Simulation summary

OFR2 predicts that a neutral Al vacancy (site 1 of 2) in Al2B4N5As (space group Cm) (24-atom cell, from the pure elements) (remark: doubtful: it includes the strain energy of another functional's geometry) has an E_form of 4.0 eV. HISS predicts that SrB₂C₂ (space group No. 140) has a theoretical direct band gap of 1.891 eV and a direction-averaged hole mass m_h (harmonic mean) of 0.511 m0. BLYP gives the neutral point defect Mg(In) (site 4 of 5) in MgIn₁₂Sn₃ (space group No. 123) (periodic cell with 32 atoms) a N(E) within ~0.4 eV of E_F of 0.444 states/eV per atom. LDA gives W substituting for Ge (site 1 of 2) in Ge (space group P43212) (1 in 48) (remark: doubtful: it includes the strain energy of another functional's geometry) a substitution energy of 3.8 eV. GGA-PBEsol gives Hf₂Ir (space group No. 139) a cell volume per atom of 18 Å³ per atom. r2SCAN+rVV10 predicts that the Sc₂FeAl₄Ge₂ (101) surface (space group No. 139) (t_film = 7.8 Å) (remark: doubtful: it includes the strain energy of another functional's geometry) has a surface energy per unit area of 1.8 J m⁻². OFR2 gives the point defect P(S) (site 2 of 2) in ZrPt₂S₂Te₄ (space group No. 156) (1/8 substitution) a N(E) within ~0.4 eV of E_F of 0.308 states/eV per atom. HSEsol predicts that Ta2Nb3Au (space group Cmmm) has a N(E) within ~0.4 eV of E_F of 0.754 states/eV per atom and a mixing energy relative to Nb₅Au and Ta₅Au in the Cmmm structure of 17.42 meV/atom. r²SCAN predicts that the neutral point defect Ge(Ti) (site 1 of 2) in Ti₃Pt₃Ge₂Si (space group No. 44) (36-atom supercell, elemental reference states) has an E_form of 2.6 eV. HSE gives the point defect Ni(Co) in LaCoC₂ (space group No. 38) (1/8 substitution) a substitution energy of -0.8 eV. HSE gives the InAlTe₃ (010) surface (space group No. 14) (t_film = 12.2 Å) a theoretical direct band gap of 1.588 eV. GGA-PBEsol gives the neutral point defect V(W) in ordered TaW₀.₅Mo₀.₅ (space group No. 216) (32-atom supercell, elemental reference states) an E_form of 4.4 eV.